C-site N (NC) (next to 1 Hf, 2 Nb and 3 Ta) in Hf2Ta3Nb3C8 (space group C2/m, no. 12) (12.5% N-doped) was studied in r²SCAN+SOC, where its density of states within about 0.4 eV of the Fermi level equals 0.280 states/eV per atom.

Within PBEsol+DMFT, Sc2ZrCo3 (space group P4/mmm) is found to have a largest lasting moment of a d shell in the paramagnet of 0.358 μB, a largest instantaneous moment of a d shell of 1.467 μB and a mass enhancement of the quasiparticles of 1.651.

Within vdW-DF-C09, a (110)-cut slab of IrNiCuAl (t ≈ 8 Å, outermost Al atoms replaced with Pt) is found to have a density of states within about 0.2 eV of the Fermi level of 1.081 states/eV per atom.

Within HSE06, La substituting for Sr in SrCa2Ga2 (space group I4/mmm) (1 in 5) is found to have a density of states within about 0.4 eV of the Fermi level of 0.668 states/eV per atom.

The (0 0 1) surface of ZrPdIn2 (space group Cmcm, no. 63) (film 13.9 angstroms in thickness) was studied in HISS, where its work function equals 4.19 eV.

WCr5 (space group C2/m, no. 12) was studied in vdW-DF-cx (remark: doubtful: it includes the strain energy of another functional's geometry), where its formation energy equals 0.06 eV per atom.

Ir-site Al (Al_Ir) in L10 VIr (1/16 substitution) was studied in r2SCAN, where its lattice constant a equals 2.732 Å, its lattice constant c equals 3.665 Å, its mean distance from the doped site to its 12 nearest neighbours equals 2.736 Å and its change in volume per atom equals 0.241 %.

The (11-20) surface of Ga3BN3P (space group P3m1, no. 156) (film 4.8 angstroms in thickness) was studied in MACE-MPA-0 (machine-learned potential), where its surface energy equals 1.10 J/m².

Within HSE06, a two-dimensional structure of tin monosulfide (space group Cmc2_1, no. 36) (2-layer stack) is found to have an electron affinity of 3.04 eV. When SnS (Pnma) is measured, the electron affinity is 3.65 eV (single crystal, 300 K, XPS and IPES).

Zn-site Al (AlZn) (site 3 of 3) in CdZn6O7 (space group Imm2, no. 44) (1/12 substitution) was studied in PBEsol, where its calculated widest gap near the Fermi level equals 0.210 eV and its calculated gap between filled and empty levels equals 0.000 eV.

The (10-10) surface of ZrRuAl (space group P-62m, no. 189) (film 14.7 angstroms in thickness) was studied in r2SCAN, where its work function equals 3.89 eV.

Within TM, the (11-20) surface of Cs2K2HgSb2 (space group R-3m, no. 166) (film 9.1 angstroms in thickness) is found to have a calculated smallest direct gap of 0.487 eV.